DFT results

Crystal & Symmetry & Case & Functional & Remark & Specific surface energy [J/m^2] \\
\hline
monoclinic V$_{5}$Pd & C2/m & (100)-oriented surface, film 8.9 angstroms in thickness & r²SCAN & - & 3.12 \\
orthorhombic NiAsS & Pca2$_{1}$ & (010)-oriented surface, film 11.2 angstroms in thickness & r2SCAN+rVV10 & - & 0.93 \\
trigonal Ti$_{6}$Pb$_{2}$O & P$\bar{3}$m1 & (10$\bar{1}$0)-oriented surface, film 10.3 angstroms in thickness & HSE & doubtful: it includes the strain energy of another functional's geometry & 1.38 \\
monoclinic Au$_{8}$Zn$_{2}$Sn & C2/m & (100)-oriented surface, film 14.1 angstroms in thickness & PET-OMAD-S (machine-learned potential) & - & 1.12 \\
tetragonal BaLaAu$_{4}$ & I$\bar{4}$m2 & (100)-oriented surface, film 6.3 angstroms in thickness & SevenNet-l3i5 (machine-learned potential) & doubtful: the cell's symmetry or starting geometry may have kept it from a lower structure & 0.48 \\
rhombohedral MgHgZn$_{2}$S$_{4}$ & R3m & (11$\bar{2}$0)-oriented surface, film 3.9 angstroms in thickness & GGA-PBEsol & - & 0.35 \\
MoIr & P4/mmm & (110) surface, 3.9 Å film & HSE & doubtful: it includes the strain energy of another functional's geometry & 3.32 \\
orthorhombic MgY$_{3}$Pd$_{2}$CuAl$_{2}$ & Amm2 & (010)-oriented surface, film 12.3 angstroms in thickness & r2SCAN+rVV10 & - & 1.66 \\
tetragonal Ti$_{5}$Fe$_{4}$Rh & P4/mmm & (110)-oriented surface, film 4.2 angstroms in thickness & r²SCAN & doubtful & 2.18 \\
orthorhombic Sr$_{2}$Si & Pnma & (110)-oriented surface, film 4.3 angstroms in thickness & PBEsol+D3(BJ) & doubtful: it includes the strain energy of another functional's geometry & 0.88 \\
Al2 Pr1 Si2(101̄1) slab & P3̄m1 & film thickness 6.4 Å & GGA-PBEsol & - & 0.92 \\
monoclinic Rh$_{2}$CoSe$_{6}$ & C2/m & (110)-oriented surface, film 14.3 angstroms in thickness & GGA-PBEsol & - & 1.26 \\
tetragonal Pt$_{5}$Ag$_{4}$ & I4/mmm & (110)-oriented surface, film 12.0 angstroms in thickness & r2SCAN+SOC & - & 1.43 \\
monoclinic Nb$_{2}$Se & C2/m & (100)-oriented surface, film 13.9 angstroms in thickness & GGA-PBEsol & - & 1.07 \\
tetragonal MgLaSn & P4/nmm & (100)-oriented surface, film 9.2 angstroms in thickness & HSE & doubtful: it includes the strain energy of another functional's geometry & 0.98 \\
orthorhombic SrCa$_{2}$Ir & Cmcm & (001)-oriented surface, film 13.8 angstroms in thickness & r2SCAN+SOC & doubtful: it includes the strain energy of another functional's geometry & 0.49 \\